| crystal | space group | functional | result |
|---|---|---|---|
| hexagonal SmTaN₂ | P6₃/mmc | r2SCAN, for the best-conducting or the mean polarisation | interband onset energy (interband ε₂ = 1, best-conducting or average polarisation) 0.75 eV |
| orthorhombic HgNb₂O₆ | Pbcn | HSE06 | net magnetic moment μ 0.00 μ_B/atom |